Simulation summary

Calculations on a Ga atom (bonded to 4 O; 3.81 Å from the defect) at an O vacancy (charge +2; the missing O was bonded to 1 In, 1 Ga and 1 Zn; nearest metals In at 1.8 Å, Zn at 2.1 Å, Ga at 2.5 Å, Zn at 2.8 Å and Zn at 3.1 Å) in InGaZnO4 in a low-density amorphous state at 5.24 g/cm³ with r2SCAN meta-GGA (remark: not checked against measurements; a learned potential made the glass; includes a lasting rearrangement of the glass; without the cell's charged background, about 0.2 eV higher per unit of positive charge; with the core hole its sign may differ) yield an initial-state Ga 1s core-level binding energy shift relative to the Ga average in the defect-free film of 0.52 eV and a change in the atom's initial-state Ga 1s binding energy on introducing the defect of 0.39 eV.